## BaSn5, thin film exposing the (11-20) face, ~8 Å thick, outermost Sn replaced by Au
PBEsol results
⟨d_NN⟩: 2.929 Å
thickness excluding van der Waals radii: 5.012 Å
substituent–host NN distance in the slab: 2.745 Å

## MoP (space group P-6m2), (11-20) surface, 4.8 Å film
PBEsol results
⟨d_NN⟩: 2.393 Å
z_max − z_min of the slab's atomic positions: 3.676 Å
minimum distance between any two atoms: 2.332 Å

## BP (space group P6_3/mmc, No. 194), freestanding sheet, 5-layer stack
rev-vdW-DF2 results
⟨d_NN⟩: 1.855 Å
thickness excluding van der Waals radii: 14.38 Å
mean layer spacing: 3.596 Å

## beta-NaAlO2, (010) face, 7.1 Å thick
PBE results
⟨d_NN⟩: 1.868 Å
z_max − z_min of the slab's atomic positions: 5.880 Å
minimum distance between any two atoms: 1.687 Å

## TiS2 (space group P-3m1, No. 164), freestanding sheet, 2-layer stack
PBE+D3(BJ) results
⟨d_NN⟩: 2.411 Å
thickness excluding van der Waals radii: 8.460 Å
mean layer spacing: 5.589 Å

## LaScSi (space group I4/mmm), (100) surface, 8.7 Å film
PBE results
⟨d_NN⟩: 2.890 Å
z_max − z_min of the slab's atomic positions: 7.225 Å
minimum distance between any two atoms: 2.742 Å

## InGaNAs, thin film exposing the (11-20) face, ~7 Å thick, indexed on the ordered crystal's axes, outermost As replaced by P
PBE results
⟨d_NN⟩: 2.168 Å
thickness excluding van der Waals radii: 6.683 Å
substituent–host NN distance in the slab: 2.520 Å

## SnPt2S2Te4, freestanding sheet
r2SCAN results
⟨d_NN⟩: 2.556 Å
thickness excluding van der Waals radii: 3.189 Å
lattice parameter a: 6.682 Å
unit-cell edge length b: 11.60 Å
mean bond length at the Te site for 3-fold coordination: 2.760 Å

## RuPd2NiGe2 (space group P-4m2, No. 115), (001) face, 19.2 Å thick
PBEsol results
⟨d_NN⟩: 2.454 Å
z_max − z_min of the slab's atomic positions: 17.11 Å
minimum distance between any two atoms: 2.420 Å

## β-SbO2, (001) face, 14.3 Å thick
PBEsol results
remark: doubtful: the cells may differ in a second way, such as a distortion that only some of them made, so their differences needn't come from the stated change
⟨d_NN⟩: 2.012 Å
minimum distance between any two atoms: 1.968 Å

## FeAsS (space group P21/c), (001) surface, 5.3 Å film
PBEsol results
remark: doubtful
⟨d_NN⟩: 2.183 Å
z_max − z_min of the slab's atomic positions: 3.367 Å
minimum distance between any two atoms: 2.129 Å

## Fe2PAsSe6 (space group Cm, No. 8), freestanding sheet, 2-layer stack
rev-vdW-DF2 results
remark: doubtful
⟨d_NN⟩: 2.320 Å
thickness excluding van der Waals radii: 9.234 Å
mean layer spacing: 6.144 Å

## HfTiS2Se2 (space group Pm, No. 6), freestanding sheet, 2-layer stack
PBE+D3(BJ) results
⟨d_NN⟩: 2.494 Å
thickness excluding van der Waals radii: 8.919 Å
mean layer spacing: 5.858 Å

## Fe2S3 (space group R-3c, No. 167), (0001) face, 4.7 Å thick
PBE results
remark: doubtful
⟨d_NN⟩: 2.143 Å
z_max − z_min of the slab's atomic positions: 2.714 Å
minimum distance between any two atoms: 1.933 Å

## Cd4SSeTe2 (space group R3m, No. 160), (11-20) face, 4.4 Å thick
r2SCAN results
⟨d_NN⟩: 2.613 Å
z_max − z_min of the slab's atomic positions: 3.085 Å
minimum distance between any two atoms: 2.469 Å

## B1 ZnO, (001) face, 4.3 Å thick
PBEsol results
⟨d_NN⟩: 2.111 Å
z_max − z_min of the slab's atomic positions: 2.191 Å
minimum distance between any two atoms: 2.111 Å

## FeB-type TiSi, (100) face, 9.8 Å thick
PBE results
⟨d_NN⟩: 2.466 Å
z_max − z_min of the slab's atomic positions: 8.172 Å
minimum distance between any two atoms: 2.388 Å

## ScBN2 (space group C2/m, No. 12), (001) face, 4.9 Å thick
PBE results
⟨d_NN⟩: 1.663 Å
z_max − z_min of the slab's atomic positions: 2.875 Å
minimum distance between any two atoms: 1.435 Å

## HfCoSi, (110) film, about 8 Å thick (on the ordered crystal's own axes), with Fe for the outermost Co
PBE results
⟨d_NN⟩: 2.399 Å
thickness excluding van der Waals radii: 6.133 Å
substituent–host NN distance in the slab: 2.340 Å

## CsKSiF6 (space group F-43m, No. 216), (110) face, 6.1 Å thick
PBEsol results
⟨d_NN⟩: 1.948 Å
z_max − z_min of the slab's atomic positions: 4.868 Å
minimum distance between any two atoms: 1.692 Å

## B2 MgAu (space group Pm-3m, No. 221), (110) face, 6.9 Å thick
PBEsol results
⟨d_NN⟩: 2.785 Å
z_max − z_min of the slab's atomic positions: 4.703 Å
minimum distance between any two atoms: 2.743 Å

## Se (space group Pbam), (110) surface, 10.9 Å film
PBEsol results
remark: doubtful: differences from other cells or methods may come from unequal k-meshes, smearings or other settings
⟨d_NN⟩: 2.407 Å
z_max − z_min of the slab's atomic positions: 9.514 Å
minimum distance between any two atoms: 2.382 Å

## CoNiAl5 (space group Cm, No. 8), (010) face, 5.6 Å thick
PBEsol results
⟨d_NN⟩: 2.368 Å
z_max − z_min of the slab's atomic positions: 4.962 Å
minimum distance between any two atoms: 2.300 Å

## CoAl (space group R-3m), (10-10) surface, 4.6 Å film
PBEsol results
⟨d_NN⟩: 2.362 Å
z_max − z_min of the slab's atomic positions: 3.826 Å
minimum distance between any two atoms: 2.329 Å